Calculated properties

## gas-phase reaction H2O + Si(OH)3(Si(OH)3) → SiH(OH)3 + Si(OH)4, second reactant: a molecular model of an oxygen vacancy, which is an Si-Si bond; surface modeled: silica
transition-state theory with Eckart tunneling on ωB97M-V//ωB97X-D3(BJ) results
remark: not checked against measurements
log10 of the high-pressure-limit rate constant (cm³ molecule⁻¹ s⁻¹) at 100 °C: -31.2
log10 of the high-pressure-limit rate constant (cm³ molecule⁻¹ s⁻¹) at 200 °C: -27.6
log10 of the high-pressure-limit rate constant (cm³ molecule⁻¹ s⁻¹) at 300 °C: -25.2
log10 of the high-pressure-limit rate constant (cm³ molecule⁻¹ s⁻¹) at 400 °C: -23.6